We ran HSE06 on Na6S2Se (space group I4/mmm) and found that its CBM effective mass is 0.29 m0.

We ran PBEsol on BaSO4 (space group I4_1/amd) and found that its CBM effective mass is 0.52 m0.

We ran r2SCAN on Ag3SbS2Se2 (space group C2) (remark: doubtful: the gap is so narrow that the bands may be inverted) and found that its CBM effective mass is 0.07 m0.

When the yttrium scandium tungsten oxide Y4Sc2WO12 (space group P1) is calculated with PBEsol (remark: doubtful), the CBM effective mass is 3.58 m0.

When ordered Sc0.5Al0.5N (space group R-3m) is calculated with SCAN, the CBM effective mass is 0.38 m0.

When Al5P2As2Sb (space group I-4m2) is calculated with LDA (remark: doubtful), the CBM effective mass is 0.42 m0.

We ran r²SCAN+D3(BJ) on SOBr2 (space group P2_1/m) and found that its CBM effective mass is 2.07 m0.

We ran r2SCAN on CsLi2Bi intermetallic (space group Pmmn) and found that its CBM effective mass is 0.18 m0.

We ran EV93 on the lutetium gallium niobium oxide LuGaNb2O8 (space group Cm) and found that its CBM effective mass is 1.38 m0.

When LiSc2TaO6 (space group P21/c) is calculated with AK13, the CBM effective mass is 1.68 m0.

When ordered AlAs0.25Sb0.75 (space group Amm2) is calculated with r2SCAN, the CBM effective mass is 0.15 m0.

When Cu2HgSiS4 (space group Pc) is calculated with N12, the CBM effective mass is 0.22 m0.

We ran WC on Sr3OS2 (space group P-3m1) and found that its CBM effective mass is 0.47 m0.

When MgCd3Te3S (space group Cm) is calculated with r2SCAN, the CBM effective mass is 0.14 m0.

When As4Te3SeCl4 (space group P1) is calculated with HSE06+D3(BJ), the CBM effective mass is 0.56 m0.

We ran HISS on Sn2PbS2I2 (space group C2/m) (remark: doubtful) and found that its CBM effective mass is 0.36 m0.

When CaTlO6I (space group P312) is calculated with r²SCAN+D3(BJ)-ATM, the CBM effective mass is 0.42 m0.

We ran r²SCAN+D3(BJ)-ATM on the lutetium scandium vanadium oxide LuScV2O8 (space group I-4m2) and found that its CBM effective mass is 1.13 m0.

When the magnesium beryllium mercury telluride MgBeHg2Te4 (space group I-42m) is calculated with EV93, the CBM effective mass is 0.11 m0.

When Ag2HgSiS2Se2 (space group Fmm2) is calculated with SCAN, the CBM effective mass is 0.11 m0.

When the lithium beryllium zinc antimonide Li2BeZnSb2 (space group P-4m2) is calculated with PBEsol (remark: doubtful), the CBM effective mass is 0.30 m0.

When the lithium thallium iodide Li2TlI3 (space group P-4m2) is calculated with r2SCAN, the CBM effective mass is 0.48 m0.

When Al6P2As3Sb (space group P-4m2) is calculated with PBEsol (remark: doubtful), the CBM effective mass is 0.35 m0.

We ran PBEsol on Cd4ZnS4Se (space group R3m) and found that its CBM effective mass is 0.11 m0.

We ran PBEsol on AlGa3C2O2 (space group Fmm2) and found that its CBM effective mass is 0.20 m0.

We ran r2SCAN on In2BiSbS6 (space group Pmn2_1) and found that its CBM effective mass is 0.44 m0.

When Sc2In3Ga3N8 (space group P3m1) is calculated with r2SCAN, the CBM effective mass is 0.20 m0.

We ran TASK on Ge2O3 (space group P21/c) and found that its CBM effective mass is 0.90 m0.

We ran LDA on BTeF (space group R3m) and found that its CBM effective mass is 0.33 m0.

When Zn4VPN6 (space group Cm) is calculated with mBJ, the CBM effective mass is 1.39 m0.

We ran mBJ on MgHg2Zn2S5 (space group R3m) and found that its CBM effective mass is 0.25 m0.

We ran AM05 on LiAgCaPbBr6 (space group R3) and found that its CBM effective mass is 0.86 m0.